monoclinic Ca₃Si₂O₇ (P2₁/c)
functional: r²SCAN, Reuss's bound at 300 K
Reuss bulk modulus at 300 K by r2SCAN: 87.0 GPa

hexagonal Zr₂Se (P6₃/mmc), (101̄0) face
functional: DFT-r2SCAN
work function: 4.07 eV